Computed values

When In2MoO8Sn (Cmmm, No. 65) is calculated with r2SCAN meta-GGA, the 5p-projected electron count per Sn site in the occupied bands is 0.8, the centre of gravity of the occupied Sn 5p states with respect to the top of the valence band is -3.93 eV, the 4d-projected electron count per Mo site in the occupied bands is 3.2, the centre of gravity of the occupied Mo 4d states with respect to the top of the valence band is -4.41 eV, the 2p-projected electron count per O site in the occupied bands is 4.9 and the centre of gravity of the occupied O 2p states with respect to the top of the valence band is -2.38 eV. We ran r2SCAN+rVV10 on BrCl3Cs2Pd (Amm2, No. 38) and found that its 3p-projected electron count per Cl site in the occupied bands is 5.6 and its centre of gravity of the occupied Cl 3p states with respect to the top of the valence band is -2.14 eV. We ran r2SCAN meta-GGA on AcHOS (P3m1, No. 156) and found that its 1s-projected electron count per H site in the occupied bands is 0.3, its centre of gravity of the occupied H 1s states with respect to the top of the valence band is -6.50 eV, its 3p-projected electron count per S site in the occupied bands is 4.7 and its centre of gravity of the occupied S 3p states with respect to the top of the valence band is -1.02 eV. When K2O6Sc2Sn (C2/m, No. 12) is calculated with r2SCAN meta-GGA, the 5p-projected electron count per Sn site in the occupied bands is 0.9, the centre of gravity of the occupied Sn 5p states with respect to the top of the valence band is -3.12 eV, the 2p-projected electron count per O site in the occupied bands is 5.1 and the centre of gravity of the occupied O 2p states with respect to the top of the valence band is -1.45 eV. We ran r2SCAN meta-GGA on Bi2IrSc5 (Pnma, No. 62) and found that its 6p-projected electron count per Bi site in the occupied bands is 4.0 and its occupied Bi 6p band center relative to the Fermi level is -3.14 eV. We ran r2SCAN meta-GGA on Ca2EuO8V2 (R-3m, No. 166) and found that its 5d-projected electron count per Eu site in the occupied bands is 0.8, its centre of gravity of the occupied Eu 5d states with respect to the top of the valence band is -5.97 eV, its 4f-projected electron count per Eu site in the occupied bands is 6.8, its centre of gravity of the occupied Eu 4f states with respect to the top of the valence band is -0.14 eV, its 3d-projected electron count per V site in the occupied bands is 3.0 and its centre of gravity of the occupied V 3d states with respect to the top of the valence band is -6.57 eV. We ran r2SCAN meta-GGA on Cu3Er2RbSe5 (Cmcm, No. 63) and found that its 4p-projected electron count per Rb site in the occupied bands is 6.0, its centre of gravity of the occupied Rb 4p states with respect to the top of the valence band is -11.29 eV, its 5d-projected electron count per Er site in the occupied bands is 2.0, its 3d-projected electron count per Cu site in the occupied bands is 9.8, its centre of gravity of the occupied Cu 3d states with respect to the top of the valence band is -2.02 eV and its 4p-projected electron count per Se site in the occupied bands is 4.8. When AgGa4Ir3Sr2 (P-4m2, No. 115) is calculated with r2SCAN meta-GGA, the 5d-projected electron count per Ir site in the occupied bands is 8.3, the occupied Ir 5d band center relative to the Fermi level is -2.44 eV, the 4d-projected electron count per Ag site in the occupied bands is 9.7, the occupied Ag 4d band center relative to the Fermi level is -5.68 eV, the 4s-projected electron count per Ga site in the occupied bands is 1.3 and the occupied Ga 4s band center relative to the Fermi level is -6.86 eV. When Hf2NbGe2 (P4/mbm) is calculated with r2SCAN meta-GGA, the 5d-projected electron count per Hf site in the occupied bands is 3.1, the occupied Hf 5d band center relative to the Fermi level is -2.30 eV, the 4d-projected electron count per Nb site in the occupied bands is 4.3, the occupied Nb 4d band center relative to the Fermi level is -1.66 eV, the 4s-projected electron count per Ge site in the occupied bands is 1.2 and the occupied Ge 4s band center relative to the Fermi level is -9.48 eV. When Cl2NiO6Se2Sr2 (P21/c, No. 14) is calculated with r2SCAN+U, the 2p-projected electron count per O site in the occupied bands is 5.0 and the centre of gravity of the occupied O 2p states with respect to the top of the valence band is -2.64 eV. We ran r2SCAN meta-GGA on O9P3TlZn (Pbcm, No. 57) and found that its 6s-projected electron count per Tl site in the occupied bands is 2.0, its centre of gravity of the occupied Tl 6s states with respect to the top of the valence band is -1.81 eV, its 6p-projected electron count per Tl site in the occupied bands is 0.4, its centre of gravity of the occupied Tl 6p states with respect to the top of the valence band is -3.10 eV, its 3d-projected electron count per Zn site in the occupied bands is 10 and its centre of gravity of the occupied Zn 3d states with respect to the top of the valence band is -3.28 eV. We ran r2SCAN meta-GGA on Nb2OsPtSn2 (I-42d, No. 122) and found that its 5s-projected electron count per Sn site in the occupied bands is 1.3, its centre of gravity of the occupied Sn 5s states with respect to the top of the valence band is -7.88 eV, its 5p-projected electron count per Sn site in the occupied bands is 2.9 and its centre of gravity of the occupied Sn 5p states with respect to the top of the valence band is -2.98 eV.